- non-crystalline InGaZnO4 formed by cooling at 270 kelvin per picosecond, O atom (neighbours Ga at 1.84 Å (which has 4 O), Ga at 1.91 Å (4 O), Ga at 1.96 Å (4 O)), quenched sample no. 3, free of defects, convolved with a 1 eV broadening function, energies calibrated on the observed peak of ZnO: LAK with a full core hole on r²SCAN geometries (remark: such values missed their lab check; a learned potential made the glass) O K-edge absorption threshold (taken at a cross-section of 0.25 Mb) 532.70 eV, centre of gravity of the oxygen K-edge X-ray absorption spectrum over 528–548 eV 538.58 eV, energy position of peak 1 of 2 in the O K-edge X-ray absorption near-edge structure 535.0 eV, photon energy of O K-edge absorption peak 2 of 2 539.2 eV